Simulation summary

| Crystal | Space group | Case | Theory | Remark | Result |
|---|---|---|---|---|---|
| TaW2Mo | Immm | - | PET-OMAD-S (machine-learned potential) | - | bulk modulus 259 GPa |
| TaAs | I41md | at 12 GPa | GGA-PBEsol | - | calculated band gap Eg 0.00 eV |
| AlSiP | R3m | - | r²SCAN | - | E_f -0.44 eV atom⁻¹ |
| PbSnSe2 | R3m | - | HSE | - | calculated minimum vertical band gap 1.333 eV |
| RhAuCuZn | Pmmm | - | rev-vdW-DF2 | - | E_f -0.18 eV atom⁻¹ |
| RbCO3 | R-3c | on the lattice of CsCO3 | TM | doubtful: the average over energy may be far from the value at the Fermi level itself, and can even change the other way | DOS within ~0.2 eV of EF 1.113 states/eV per atom |
| MnNiO2 | Cmmm | P = 12 GPa | rigid-ion Morse (force field) | without LO-TO splitting | top zone-centre optical mode 751 1/cm |
| Nb6MoPt | Pm-3 | - | SG4 | - | E_f -0.22 eV atom⁻¹ |
| LiY2O3H | Immm | - | GGA-PBEsol | - | mass density 5.475 g/cm3; average nearest-neighbour interatomic distance 1.979 Å; unit-cell parameter a 3.320 Å; lattice constant b 3.552 Å; lattice constant c 12.03 Å; average distance from the Y site to its 9 nearest neighbors 2.406 Å |
| hexagonal BaBr2 | - | ε_[1-100] = -1.5%, uniaxial | r²SCAN | without LO-TO splitting | top zone-centre optical mode 141 1/cm |
| MgTiPt2 | P4/mmm | - | PET-OMat-S (machine-learned potential) | without LO-TO splitting | top zone-centre optical mode 283 1/cm |
| Sr2HfPtO6 | C2/m | - | GGA-PBEsol | - | bulk modulus 180 GPa |